crystal & functional & ε$_∞$ (isotropic average) & static refractive index n(0) averaged over directions & linear birefringence (e-ray index minus o-ray index) & measured \\
\hline
NaCl-type BaSe & LDA & 5.743 & 2.397 & 0.000 & electronic permittivity = 4.97 (rock-salt), refractive index = 2.268 (B1, at 589 nm) \\